Calculated properties

## 3C-SiC (F-43m), Ca on Si's site, charge -1, 1 unpaired electron
HSE06 (partly with r²SCAN force constants) + T-matrix results
remark: not checked against measurements; the defect's scattering is probably a little low; a charged defect's resonance can depend on the cell's size; leaves out scattering by the defect's spin or reorientation; from a small supercell, whose images affect the defect strongly
lowest resonant phonon-scattering frequency, sharp or broad, from the scattering phase shifts: 4.7 THz